DFT results

NiNb$_{3}$F$_{18}$ (space group R$\bar{3}$, no. 148); r2SCAN+rVV10; shear modulus G: 15 GPa; elastic modulus: 37 GPa
TaTe$_{2}$I$_{2}$(20$\bar{1}$) surface (space group C2/m, no. 12); r2SCAN+rVV10; specific surface energy: 0.18 J/m2
Ni5PtZn2 (space group I4/mmm); r2SCAN; enthalpy of formation: -0.16 eV atom⁻¹
Ga$_{2}$S$_{3}$ (space group I$\bar{4}$, no. 82); r2SCAN; shear modulus G: 25 GPa; elastic modulus: 63 GPa
Ti$_{6}$InGa$_{2}$ (space group C2/m, no. 12); r2SCAN; enthalpy of formation: -0.36 eV atom⁻¹
Ge3Sb2O9 (space group P63/m); r2SCAN, without spin-orbit coupling, averaged at 300 K, over all directions; average hole effective mass: 1.83 m0
tetragonal Mg$_{2}$TiO$_{4}$; r2SCAN; density ρ: 3.57 g/cm^3; decomposition energy ΔE$_{d}$ (compound minus competing phases): 6 meV atom⁻¹; E$_{coh}$ per atom: 5.94 eV atom⁻¹ [observed: density = 3.52 g/cm³ (tetragonal)]
Rh$_{3}$Al$_{2}$S(001) surface (space group I4/mmm, no. 139); r2SCAN; specific surface energy: 0.07 J/m2
Na$_{3}$NiAg$_{2}$Sn$_{3}$(10$\bar{1}$1) surface (space group P$\bar{6}$2m, no. 189), no spin; r2SCAN; specific surface energy: 0.56 J/m2
PtSiSb (space group Pbca, no. 61); r2SCAN; density ρ: 9.78 g/cm^3; decomposition energy ΔE$_{d}$ (compound minus competing phases): -23 meV atom⁻¹; E$_{coh}$ per atom: 4.80 eV atom⁻¹
Mg11As4Se5 (space group I-4m2); r2SCAN; elastic modulus: 61 GPa
AlIrO$_{4}$ (space group Cmmm, no. 65); r2SCAN; K$_{0}$: 250 GPa